DFT results

Task: estimate the r2SCAN result for a sheet of SnGePI.
Answer: ionization potential (IP) 5.34 eV

Task: estimate the PBE+D3(BJ) result for a sheet of BiSbS3 (space group R3m) (2 layers).
Answer: average nearest-neighbour interatomic distance 2.734 Å, distance between the outermost atomic planes 15.71 Å and average spacing between neighboring layers 9.143 Å

Task: estimate the PBEsol result for the (100) surface of LaMnAs (space group P4/nmm) (10.0 Å film).
Answer: density of electronic states g(E) within roughly 0.2 eV on either side of the Fermi level 0.892 states/eV per atom, spin polarization around the Fermi energy -22.36 % and largest atomic spin magnetic moment 2.364 μB

Q: What does SevenNet-0 (machine-learned potential) give for a (001) slab of monoclinic Ni2GeSi (space group P21/m) (5.7 Å film)?
A: The surface energy γ is 0.95 J/m².

Q: What does PET-OMAD-S (machine-learned potential) give for a (100) slab of tetragonal ZrCuSiAs (space group P4/nmm) (7.3 Å film)?
A: The surface energy γ is 1.67 J/m².

Q: What does PBE give for a (111) slab of fluorite ceria (9.5 Å film)?
A: The surface energy γ is 0.67 J/m².
Experiment gives CeO2 (Fm-3m) a mean surface energy of 1.16 J/m² (surface enthalpy, anhydrous surface, averaged over facets, calorimetry on nanoparticles).

Task: estimate the PBE+D3(BJ) result for a (0001) slab of quartz (silica) (space group P3221) (7.3 Å film).
Answer: ionization potential (IP) 8.47 eV
Experiment gives SiO2 (amorphous) an ionisation energy of 9.4 eV.

Q: What does PBE+U give for a two-dimensional structure of CdCl2-type cobalt chloride (space group R-3m) (2 layers)?
A: The net spin moment is 1.00 μB/atom.